Simulation summary

1. TiN(111), with a full layer of O in the places of the next N, and H on one O in three, O atom (in a molecule with no bond to the surface; bonded to H and C; accepting an H bond from O, donating an H bond to O) of intact adsorbed MeOH, coverage 1.08 per nm²: r2SCAN+rVV10 (remark: an idealized termination) interatomic distance between bonded O and H atoms 0.98 Å, interatomic distance between bonded O and C atoms 1.43 Å, hydrogen-bond distance to the H of the donor O–H group 1.64 Å, H···O distance as donor D in D–H···O 1.85 Å, height above the topmost non-hydrogen atom of the adsorbate-free surface 2.2 Å
2. amorphous InGaZnO4 bearing 6.9 OH groups per square nanometer, surface O atom (bonded to H and Ga, and to Zn of the adsorbate; donating an H bond to O; level with the adsorbate-free surface's top heavy atom) beside intact adsorbed ZnEt2, coverage = 0.43/nm2: r2SCAN+rVV10 (remark: one small patch, and a learned potential made the glass; the surface is metastable, as it has a lower form) interatomic distance between bonded O and H atoms 0.98 Å, interatomic distance between bonded O and Ga atoms 1.81 Å, surface–adsorbate O–Zn bond length 2.13 Å, H···O distance as donor D in D–H···O 1.94 Å
3. bare rutile TiO2(110), surface O atom (bonded to H and 2 Ti; level with the adsorbate-free surface's top heavy atom) beside the adsorbed product of the step H2O → OH* + H* (H2O dissociates at a bond to H), coverage 0.87 per nm²: r2SCAN+rVV10 (remark: the product may have lower forms) interatomic distance between bonded O and H atoms 0.96 Å, O-Ti bond length (min) 2.01 Å, longest O–Ti bond 2.02 Å
4. α-cristobalite SiO2 (101) with silanol number αOH = 4.9 nm⁻² (single silanols), surface O atom (bonded to H and Si, and to Fe of the adsorbate; level with the adsorbate-free surface's top heavy atom) beside the adsorbed product of the step O-Fe(C5H5)* + HCOOH → O-Fe(O2CH)* + CpH (earlier: FeCp2 binds at O-H and loses Cp as CpH), coverage = 0.61/nm2: r2SCAN+rVV10 (remark: the product may have lower forms) interatomic distance between bonded O and H atoms 0.97 Å, interatomic distance between bonded O and Si atoms 1.67 Å, surface–adsorbate O–Fe bond length 2.13 Å
5. hydroxylated wurtzite ZnO(0001) with a bridging OH density of 5.6 × 10¹⁴ cm⁻², surface O atom (bonded to 2 H and Zn; donating 2 H bonds to O; 0.6 Å above the adsorbate-free surface's top heavy atom) beside intact adsorbed hexafluoroacetylacetone (enol), coverage = 0.92/nm2: r2SCAN+rVV10 (remark: the slab has an unscreened polarization field; a bond of the surface opens) interatomic distance between bonded O and H atoms 1.00 Å, interatomic distance between bonded O and Zn atoms 2.04 Å, closest H···O contact among donated hydrogen bonds 1.69 Å